At the DFT-LDA level, InGaPSb (space group Pmm2, No. 25) (+2% biaxial strain in (001), no Poisson relaxation) shows a theoretical band-gap energy of 0.0 eV.

At the DFT-LDA level, Al5P4As (space group R3m, No. 160) (with the lattice vectors of Ga5P4As) shows a theoretical band-gap energy of 1.1 eV.

At the PW91 level, YAlN2 (space group C2/m, No. 12) shows a theoretical band-gap energy of 2.0 eV.

At the HSE06@PBE level, InGaAlP3 (space group P3m1) (+2% biaxial strain in the (0001) plane, other dimensions held) shows a theoretical band-gap energy of 1.7 eV.

According to DFT-LDA, Sn2SSe (space group Pmm2, No. 25) (+2% biaxial strain in (001), no Poisson relaxation) has a theoretical band-gap energy of 0.0 eV.

Experiment gives Sn3N4 (γ, spinel, Fd-3m) a band gap of 1.6 eV (direct, approximate). At the GGA-PBE level, beta-tin nitride shows a theoretical band-gap energy of 0.3 eV.

At the rVV10 level, Li5TaO5 (space group C2/m) shows a theoretical band-gap energy of 3.7 eV.

According to rVV10, MoPtSe4 (space group P2/m, No. 10) has a theoretical band-gap energy of 0.0 eV.

When unstrained BaSnS2 (monoclinic, P21/c) is measured, the band gap is 2.4 eV. According to r2SCAN+rVV10, BaSnS2 (space group P21/c, No. 14) (uniaxially strained by +2% along [010]) has a theoretical band-gap energy of 1.9 eV.

According to GGA-PBE, RbLiTaNbO6 (space group R3m) has a theoretical band-gap energy of 2.4 eV.

At the HSE06@PBE level, Ga4TeSe2S (space group P3m1, No. 156) (-3.6% (0001) biaxial strain) shows a theoretical band-gap energy of 0.8 eV.

According to HSE, Si2GeSn (space group P-4m2, No. 115) (+0.75% (001) biaxial strain) has a theoretical band-gap energy of 0.7 eV.